(2×2)-O_fcc/Ir(111) at θ_O = 0.25, surface Ir atom (bonded to H, O and 9 Ir; 1.2 Å below the adsorbate-free surface's top heavy atom; one of 2 alike) beside reacted SiH4 (split into SiH2 (on Ir and O) and 2 × H (on Ir)), areal coverage of 0.98 per square nanometer by r2SCAN on r2SCAN+rVV10 geometries (remark: other products may be lower) => ground-state partial charge on Ir from Bader analysis 0.24 e, atoms-in-molecules (AIM) charge on Ir with the core vacancy present and its charge counted 0.08 e